DFT results

amorphous Al₂O₃ surface with OH at an areal density of 7.2 nm⁻², C atom (bonded to 3 H and N; one of 8 alike) of intact adsorbed Zr(NMe2)4, 0.45 nm⁻² coverage
functional: HSE06 ΔSCF on r²SCAN+rVV10 geometries
remark: its lab check passed, but had no case like this; one small patch, and a learned potential made the glass; the surface is metastable, as it has a lower form; at best metastable, as a reacted form is lower
C 1s core-level binding energy (CLBE, from the surface's pre-adsorption vacuum level, aligned to one measured peak): 290.52 eV

bare monoclinic ZrO2(-111), C atom (bonded to 3 H and N; C-N 1.46 Å; one of 7 alike) of intact adsorbed Ti(NMe2)4, coverage 0.75 per nm²
functional: HSE06 ΔSCF on r²SCAN+rVV10 geometries
remark: its lab check passed, but had no case like this
C 1s core-level binding energy (CLBE, from the surface's pre-adsorption vacuum level, aligned to one measured peak): 290.33 eV

OH-terminated α-cristobalite SiO₂(101) bearing 4.9 single Si–OH groups per square nanometer, C atom (in C8H17CoN2; bonded to H, N and 2 C; one of 2 alike) of the adsorbed product of the step O-H* + Co(iPr-amd)2 → O-Co(iPr-amd)* + HiPr-amd (iPr-amd = N,N'-diisopropylacetamidinato), 0.61 nm⁻² coverage
functional: PBEsol ΔSCF on r²SCAN+rVV10 geometries
remark: its lab check passed, but had no case like this; the product may have lower forms
C 1s core-level binding energy (CLBE, from the surface's pre-adsorption vacuum level, aligned to one measured peak): 291.09 eV

bare Ir(111) surface, C atom (bonded to 3 H and Si; one of 2 alike) of intact adsorbed SiMe2Cl2, 0.98 nm⁻² coverage
functional: r²SCAN ΔSCF on r²SCAN+rVV10 geometries
remark: its lab check passed, but had no case like this; at best metastable, as a reacted form is lower
C 1s binding energy (referenced to the Fermi level, calibrated to one measured line): 283.92 eV